formula; space group; case; theory; remark; result
antipolar orthorhombic (Pbca) HfO2 with In on 12.5% of the cation sites and compensating vacancies on 3.12% of the O sites; -; stress-free, one quasi-random Hf28In4O62 cell; r2SCAN+rVV10; -; "mean In charge state from Bader partitioning, positive for electron loss 2.00 e; mean Hf charge state from Bader partitioning, positive for electron loss 2.72 e; mean O charge state from Bader partitioning, positive for electron loss -1.36 e"
gas-phase ion-pair formation e⁻ + Te(vinyl)Cl → Te(vinyl)⁺ + Cl⁻ + e⁻; -; -; CCSD(T)//ωB97X-D3(BJ); not checked against measurements; thermochemical onset at 0 K 7.32 eV
cubic Y2O3; Ia-3; interstitial Si (Si_i) diffusion, path: the lowest for long-range travel, charge +4; GGA-PBEsol; not checked against measurements; "lowest principal component of the activation elastic dipole tensor, transition state minus the orientation average of the ground state (positive if the crystal expands) -12.0 eV; middle principal value of the elastic dipole difference between the transition state and the orientational average of the ground state, positive for expansion -1.7 eV; maximum eigenvalue of the elastic dipole difference P_saddle − ⟨P_gs⟩, with ⟨ ⟩ the average over orientations (positive = expansive) 1.1 eV"
a-InGaZnO4; -; "Zn atom (with a share of the trapped electrons; neighbours O at 2.01, 2.01 and 2.26 Å; nearest metal Zn at 2.44 Å; 2.42 Å from the defect) at an O vacancy (charge 0; the missing O was bonded to 1 Ga and 2 Zn; nearest metals Zn at 1.8 Å, Zn at 2.4 Å, Ga at 3.5 Å, Zn at 3.6 Å and Zn at 3.6 Å)"; LAK on r2SCAN geometries; "such values missed their lab check; a learned potential made the glass; it may ionize in a larger cell; includes a lasting rearrangement of the glass"; "⁶⁷Zn NMR quadrupolar coupling parameter C_Q 23.0 MHz; asymmetry parameter of the nuclear quadrupole interaction 0.30"
monoclinic Ga2O3; -; Ge_Ga-V_Ga complex, charge 0, spin 1, on the Ga site with 4 O at a mean 1.84 Å and the Ga site with 4 O at a mean 1.84 Å, about C2h symmetry, nucleus: Ga with 6 O at 1.92 to 2.08 Å, 1.98 Å from the atom with the most spin, mean of 4 alike; HSE; the isotropic part lacks core polarization; "smallest-magnitude principal value of the ⁶⁹Ga hyperfine tensor -42.4 MHz; gallium-69 hyperfine parameter along the principal axis of second-strongest coupling -42.7 MHz; ⁶⁹Ga A-tensor eigenvalue of largest magnitude -43.3 MHz"
gaseous SiMe(OEt)3; -; name: triethoxy(methyl)silane; ωB97X-D3(BJ); -; "Si partial atomic charge (Hirshfeld) 0.51 e; Hirshfeld charge on the CH₃ ligand -0.07 e; least positive Hirshfeld charge on one ethoxo ligand -0.15 e; most positive Hirshfeld charge on one ethoxo ligand -0.14 e"
gas-phase abstraction Ru(EtCp)(dmpd) + CH3 → Ru(cyclo[C(CH2CH2)CHCHCHCH])(dmpd) + CH4; -; dmpd: 2,4-dimethylpentadienyl; r2SCAN-D4//ωB97X-D3(BJ); the same calculation in ωB97M-V missed its lab check on transition metals' reaction enthalpies; Δ_rH(298 K) 34.1 kJ/mol
a-Ga-Zn-O (cation ratio Ga:Zn = 2:1); -; "O atom (bonded to 3 Ga; 3.08 Å from the defect) at an O vacancy holding one H (charge +1; as H on metal; the missing O was bonded to 3 Ga; nearest metals Ga at 1.8 Å, Ga at 2.0 Å, Ga at 2.3 Å, Ga at 3.3 Å and Zn at 3.4 Å)"; r²SCAN; "such values missed their lab check; a learned potential made the glass; the sign means little, as η is near 1"; "oxygen-17 quadrupolar coupling C_Q 4.75 MHz; asymmetry parameter of the nuclear quadrupole interaction 0.93"
ZnO(10-10) (wurtzite, clean surface); -; "Cl atom (in Cl3Hf; bonded to Hf) of the adsorbed product of the step HfCl4 → HfCl3* + Cl*, surface coverage 0.75 nm⁻²"; HSE06 ΔSCF on r2SCAN+rVV10 geometries; "not checked against measurements; the product may have lower forms"; Cl 2p3/2 core-level shift with respect to Hf-bound Cl in gaseous HfCl4 -1.31 eV
a-SiOCN (11 at.% H, Si40O40N18C10H14 supercell); -; one CO molecule, at one cell's bottleneck, in a ring of 9 Si, 2 C, 4 N and 3 O atoms, centred 1.94 Å from the nearest atom of the undisturbed glass, closest contact C to H 2.32 Å; r2SCAN on r2SCAN+rVV10 geometries; "not checked against measurements; the glass is a bond-switching model; for the intact gas, which may also react with the glass"; "percolation barrier for permeation through the glass, measured from the free gas 1.26 eV; diffusion activation energy E_D (maximum along the most favourable pathway through the glass, measured from the most stable site) 1.41 eV"
the gas-phase ion-pair formation e⁻ + YCl2(OEt) → YCl2⁻ + OEt⁺ (rearranged) + e⁻; -; -; r2SCAN-D4//ωB97X-D3(BJ); not checked against measurements; thermochemical onset at 0 K 10.09 eV
AlMe3 adsorbed on bare monoclinic WO3(001); -; associative (non-dissociative) adsorption at 0.92 nm⁻²; RPBE-D3//r2SCAN+rVV10; "not checked against measurements; the gap nearly closes, so it's sensitive to the cell and method; at best metastable, as a reacted form is lower in r2SCAN+rVV10"; adsorption energy with respect to half a free trimethylaluminum dimer -0.46 eV